Simulation summary

Calculations on Zn interstitial at the Ga core of the vacancy-type Frank partial in gallium(III) arsenide (No. 216) (Burgers vector b = 1/3⟨111⟩, dislocation line ∥ ⟨110⟩, stacking fault plane (111), most stable core found, defect spacing along the line 16.0 Å) with HSE06 on r2SCAN geometries (remark: the same calculation in r2SCAN missed its lab check in Si) yield an Eb to the dislocation (Eb > 0 attractive), EF − E_VBM = 0.1 eV of 0.72 eV and an Eb to the dislocation (Eb > 0 attractive), EF − E_VBM = 1.22 eV of 1.77 eV.
With ωB97X-D3(BJ), we obtain for gaseous Co(acac)(C2H4)⁺ (quartet, cation of: (acetylacetonato)(ethylene)cobalt) a Hirshfeld charge of the cobalt atom of 0.57 e, a net charge on the acac moiety from Hirshfeld population analysis of 0.07 e, a net Hirshfeld charge on the ethylene ligand of 0.36 e, a Hirshfeld atomic spin population of cobalt of 2.67, a sum of Hirshfeld atomic spin populations over the acac ligand of 0.29 and a Hirshfeld α−β spin population on the ethylene ligand of 0.04.
Calculations on an added argon atom in amorphous Ru50Ta50 (ensemble average over cells, no zero-point contribution) with DFT (r2SCAN) (remark: not checked against measurements; a site's energy may be too low, if the glass itself settled; a most stable site has a host atom moved to another place, and a lower one may have been missed; a learned potential made the glass) yield a minimum solution energy per Ar atom, referenced to gaseous Ar of 6.31 eV.
Calculations on Mo at the Cu(111)/bcc Ta(110) coincidence interface (A = 0.78 nm² per solute, coincidence lattice of 14:10 surface meshes, azimuthal rotation 10.2°, Ta strained by 3.1% and -2.7%) with DFT (r2SCAN) (remark: not checked against measurements; an idealized interface, with no sites tried inside the Ta; the conductor would break within itself first) yield a free-surface segregation energy of a substitutional solute in copper, segregated to the Cu fracture surface (negative if bound) of -0.12 eV.
Calculations on a surface O atom (bonded to H and Si, and to Ga of the adsorbate; 0.1 Å below the adsorbate-free surface's top heavy atom) beside the adsorbed product of the step O-H* + GaMe3 → O-GaMe2* + CH4 on Si(100)-(2×1) with one OH and one H coadsorbed on each dimer in a non-alternating arrangement along the row (0.85 nm⁻² coverage) with r2SCAN+rVV10 (remark: the surface is metastable, as it has a lower form; the product may have lower forms) yield a r(O-H) of 0.96 angstrom, a r(O-Si) of 1.71 angstrom and a length of the O-Ga bond to the adsorbed species of 2.25 angstrom.
Calculations on a Si dangling bond (backed by three O) near the interface of SiO2 on Si(110) (4.3 Å into the amorphous SiO2 from interface 2, total charge 0, reaction: Si-H + HF → Si-F + H2) with r2SCAN+rVV10 (remark: one path at one site in one model; the reactants have a lower arrangement; not checked against measurements) yield a forward barrier height of 1.24 eV and a reaction energy ΔEr (EFS − EIS) of -1.33 eV.
Calculations on a Ga atom (bonded to 5 O at 1.90 to 2.03 Å) in amorphous 1:2:1 indium-gallium-zinc oxide (sample 8, generated by quenching, no defect introduced) with DFT (r2SCAN) (remark: such values missed their lab check; a learned potential made the glass) yield a ⁷¹Ga quadrupole coupling C_Q (eQV_zz/h) of 5.5 MHz and a quadrupolar asymmetry parameter ηQ of 0.82.
With B3LYP-D4/C-PCM, we obtain for the first transition state in the aqueous cleavage of the Si-C bond of Si(OH)3-CH3 (a cluster model of a low-k organosilicate) by acid hydrolysis with H3O⁺ (no further explicit waters, etchant at 1 mol/L, direct path with no adduct; at this point: H transfer) a length of the Si–C bond to the leaving group of 1.962 angstrom and a magnitude of the imaginary vibrational frequency of 688 cm⁻¹.
Calculations on oxygen vacancy (V_O) close to the interface between amorphous ZrO2 and amorphous SiO2 (d = 0.6 Å from interface 2 into a-ZrO2, first shell 1 Si / 2 Zr) with HISS (remark: one site in one model; a nearby site is lower; a lower state of another sort isn't counted; includes a wider rearrangement of the stack; not converged with the cell's size; the same calculation in HSE06 missed its lab check) yield an effective correlation energy U_eff at charge state 0 of 2.23 eV.
With DFT (r2SCAN), we obtain for Ni_Al in ordered In0.5Al0.5P (No. 115) a number of unpaired electrons in the 0 charge state of 3, a number of unpaired electrons in the -1 charge state of 2, a number of unpaired electrons in the -2 charge state of 1, a local magnetic moment on the Ni atom in charge state 0, within its PAW sphere of 1.28 μB, a local magnetic moment on the Ni atom in charge state -1, within its PAW sphere of 1.22 μB and a local magnetic moment on the Ni atom in charge state -2, within its PAW sphere of 0.70 μB.
With r2SCAN on HSE06 geometries, we obtain for the O_N–N_O pair in sinoite (disilicon dinitride oxide) (charge +1, spin 1/2, about C1 symmetry, nucleus: N with 3 Si at 1.72 Å, 2.68 Å from the atom with the most spin) a quadrupolar coupling constant CQ for nitrogen-14 of -1.69 MHz and a site spin magnetisation (Voronoi-cell integration) of 0.070 electrons.
Calculations on H transfer from adsorbed CH3NCHC(CH2)OH to the Ni/Si-terminated NiSi(010) surface (unit cell with b < a < c) to give CH3NCHC(CH2)O* and H* with RPBE//rev-vdW-DF2 (remark: not checked against measurements) yield a reaction energy with each species adsorbed separately of -0.78 eV.
Calculations on the silyl-transfer reaction ReCl5 + SiH4 → Re(SiH3)Cl4 + HCl in the gas phase with ωB97M-V//ωB97X-D3(BJ) (remark: not checked against measurements; strong spin-orbit coupling is left out) yield an enthalpic barrier at 298 K from infinitely separated reactants along the triplet reaction path of 94.1 kJ/mol.
With PW6B95-D3(BJ)//ωB97X-D3(BJ), we obtain for the gas-phase conversion of WO2(CH3O)Cl to WO2(CH3O)2 via protonolysis by CH3OH with release of HCl (remark: the same calculation in ωB97M-V missed its lab check on transition metals' reaction enthalpies) a reaction enthalpy ΔHr (298 K) of 11.7 kJ/mol.
Calculations on gaseous Co(allyl) (name: (allyl)cobalt) with binary-encounter-Bethe (BEB) theory on G0W0 levels//ωB97X-D3(BJ) (remark: not checked against measurements) yield a kiz (Maxwellian, Te = 2 eV) of 1.1e-15 m³/s, a kiz (Maxwellian, Te = 3 eV) of 5.6e-15 m³/s, a kiz (Maxwellian, Te = 5 eV) of 2.6e-14 m³/s and a kiz (Maxwellian, Te = 10 eV) of 1.1e-13 m³/s.
With rev-vdW-DF2, we obtain for the dissociation of adsorbed CH3CHCH into adsorbed CH3CCH and H on Rh(100) (remark: this method missed its lab check) an Ea from the adsorbed reactant of 0.07 eV.